Computed values

BaCuMnSe₃(110) surface [Cmcm, orthorhombic], 11.4 Å slab by GGA-PBEsol → electronic DOS in a window of about ±0.2 eV centered on the Fermi energy 0.310 states/eV per atom, spin polarisation of the electronic states near the Fermi level 96.69 %, largest atomic spin magnetic moment 3.998 Bohr magnetons
Co₂Sb₃ [R3̄c, rhombohedral] by r²SCAN → electronic DOS in a window of about ±0.2 eV centered on the Fermi energy 0.786 states/eV per atom
Ge₂Pd₇Sc(100) surface [I4/mmm, tetragonal], 8.0 Å slab by optPBE-vdW → electronic DOS in a window of about ±0.2 eV centered on the Fermi energy 0.398 states/eV per atom
Ba₄GaO(110) surface [Pmn2₁, orthorhombic], 12.4 Å slab by HSE12s → electronic DOS in a window of about ±0.2 eV centered on the Fermi energy 0.777 states/eV per atom
Fe2Zr3Si4 [C2/m], (010) surface, 7.8 Å film by r²SCAN → electronic DOS in a window of about ±0.2 eV centered on the Fermi energy 0.491 states/eV per atom, spin polarisation of the electronic states near the Fermi level -9.07 %, largest atomic spin magnetic moment 2.678 Bohr magnetons
BPd₂(001) surface [Pnnm, orthorhombic], 7.8 Å slab by GGA-PBEsol → electronic DOS in a window of about ±0.2 eV centered on the Fermi energy 0.419 states/eV per atom
Al₈Cu, film with its surfaces parallel to the (100) planes, thickness ≈ 8 Å, indexed as {110} in the underlying cubic cell, Ga substituted for the outermost Al by r²SCAN (remark: doubtful) → electronic DOS in a window of about ±0.2 eV centered on the Fermi energy 0.315 states/eV per atom
In₂LaPd [Cmcm, orthorhombic] by r²SCAN → electronic DOS in a window of about ±0.2 eV centered on the Fermi energy 0.691 states/eV per atom
CGe₄(112̄0) surface [R3̄m, rhombohedral], 3.7 Å slab by GGA-PBEsol → electronic DOS in a window of about ±0.2 eV centered on the Fermi energy 0.520 states/eV per atom
WO₂ (tungsten dioxide) [Fm3̄m, cubic], (110) surface, 5.2 Å slab by r²SCAN → electronic DOS in a window of about ±0.2 eV centered on the Fermi energy 0.987 states/eV per atom
AgHfZn(001) surface [P4/nmm, tetragonal], 10.7 Å slab by r²SCAN → electronic DOS in a window of about ±0.2 eV centered on the Fermi energy 1.075 states/eV per atom
MgSbZr(100) surface [P4/nmm, tetragonal], 10.8 Å slab by r²SCAN → electronic DOS in a window of about ±0.2 eV centered on the Fermi energy 0.443 states/eV per atom
KPtF₆ (potassium hexafluoroplatinate(V)) [R3̄, rhombohedral], (112̄0) surface, 3.7 Å slab by GGA-PBEsol → electronic DOS in a window of about ±0.2 eV centered on the Fermi energy 1.768 states/eV per atom
Ta₂Te₄Ti(110) surface [C2/m, monoclinic], 3.5 Å slab by PBEsol+SOC → electronic DOS in a window of about ±0.2 eV centered on the Fermi energy 1.145 states/eV per atom, largest atomic spin magnetic moment 1.368 Bohr magnetons, magnitude of the largest atomic orbital magnetic moment 0.124 Bohr magnetons
Ag₂Te₃(001) surface [Immm, orthorhombic], 5.0 Å slab by GGA-PBEsol → electronic DOS in a window of about ±0.2 eV centered on the Fermi energy 0.779 states/eV per atom
Ba₄Ca₂Sr₃ [C2/m, monoclinic] by r²SCAN+SOC → electronic DOS in a window of about ±0.2 eV centered on the Fermi energy 1.413 states/eV per atom